Cd2AsP3 [C2]
functional: DFT (PBEsol)
lattice constant a: 9.021 Å
lattice constant b: 7.591 Å
lattice constant c: 4.486 Å

FeSi-type OsSi (0 0 1), thickness t = 9.6 Å
functional: DFT (PBE)
mean distance to the nearest neighbour: 2.382 Å
distance between the film's outermost nuclei: 8.314 Å
shortest distance between two atoms: 2.302 Å

AlRh3 [P63/mmc], neutral rhodium monovacancy (VRh), 24-atom host supercell, Rh-rich regime
functional: PET-OMat-S (machine-learned potential)
formation energy: 1.46 eV

ThPd [Pnma], (001) surface, 11.6 Å film
functional: r2SCAN+SOC
work function: 3.02 eV

BiNa4Sb3Se8 [R-3m]
functional: DFT (PBE)
energy of mixing from NaBiSe2 and NaSbSe2 in the Fd-3m structure: 0.874 meV/atom
hole mass (harmonic mean over directions): 0.926 m_e

rock-salt CdO
functional: DFT (r2SCAN)
formation energy: -1.26 eV/atom
measured: formation enthalpy = -258.2 kJ/mol (fcc, 298 K)

W3CrTa4N8 [P3m1]
functional: DFT (PBEsol)
density: 14.61 g/cm³
mean distance to the nearest neighbour: 2.157 Å
lattice constant a: 5.772 Å
lattice constant c: 5.669 Å
mean distance from W to its 6 nearest neighbours: 2.168 Å
mean distance from Cr to its 6 nearest neighbours: 2.199 Å

PtMg2Si, film, in (10-10) orientation,, thickness ≈ 7 Å, indices referred to the ordered cell, In substituted for the outermost Mg
functional: DFT (PBEsol)
mean distance to the nearest neighbour: 2.556 Å
height between the outermost atoms: 6.931 Å
distance from a replaced site to the nearest atom of the rest of the film: 2.806 Å

In5As4Sb [R3m], (11-20) surface, 8.7 Å film
functional: DFT (PBEsol)
mean distance to the nearest neighbour: 2.643 Å
distance between the film's outermost nuclei: 7.745 Å
shortest distance between two atoms: 2.608 Å

chalcopyrite ZnGeAs2 (1 1 0) [I-42d], thickness t = 7.9 Å
functional: DFT (PBE)
ionization energy: 4.88 eV

In4CuAg [I422], neutral copper monovacancy (VCu), 24-atom supercell
functional: DFT (r2SCAN)
mean outward shift of the defect site's first shell of neighbours: -0.030 Å
largest shift of a host atom: 0.115 Å

Co6Fe [R-3m]
functional: MACE-MPA-0 (machine-learned potential)
bulk modulus: 170 GPa

B2 CoFe [Pm-3m], neutral Co-on-Fe antisite, 32-atom cell
functional: DFT (PBEsol)
mean outward shift of the defect site's first shell of neighbours: 0.019 Å
largest shift of a host atom: 0.029 Å

CuCo (11-20) [P-6m2], thickness t = 8.6 Å
functional: DFT (PBE)
remark: doubtful
net magnetic moment: 0.81 μB/atom

InTe [C2/m], (110) surface, 16.6 Å film
functional: hybrid DFT (HSE06)
electron affinity: 4.90 eV

ordered GaP0.5Sb0.5 [R3m]
functional: DFT (PBE)
density of states within about 0.2 eV of the Fermi level: 0.046 states/eV per atom

ordered Zn0.5Hg0.5S0.5Se0.5 (11-20) [P3m1], thickness t = 6.2 Å
functional: MACE-MPA-0+D3(BJ) (machine-learned potential)
surface energy: 0.42 J/m2

NiPtSi2 [P4mm], silver on the platinum site (AgPt), substitution level 1/8
functional: DFT (r2SCAN)
lattice constant a: 3.290 Å
lattice constant c: 4.864 Å
mean distance from the doped site to its 6 nearest neighbours: 2.581 Å
change in volume per atom: 0.725 %

Al3Co [P4/mmm]
functional: WC
density of states within about 0.4 eV of the Fermi level: 0.476 states/eV per atom

ordered Hf0.5Zr0.5S2 [C2/m], bismuth on the hafnium site (BiHf), substitution level 1/6
functional: PBE+D3(BJ)
substitution energy: 4.86 eV

Nb3Se2S4 [P1], nanosheet, 1-layer-thick film
functional: PBE+D3(BJ)
work function: 5.81 eV

ordered Hf0.75Zr0.25O2 [P1], neutral hafnium monovacancy (VHf) (site 1 of 3), 36-atom supercell, referenced to the pure elements
functional: DFT (PBEsol)
formation energy: 17.60 eV

rock-salt GaTe, neutral tellurium monovacancy (VTe), 32-atom supercell
functional: DFT (PBEsol)
density of states within about 0.4 eV of the Fermi level: 0.402 states/eV per atom

Cd2CaP2 [P-3m1], aluminum on the cadmium site (AlCd), substitution level 1/12
functional: DFT (PBEsol)
remark: doubtful
net spin moment of the cell: 0.427 μB
largest spin moment on one atom: 0.016 μB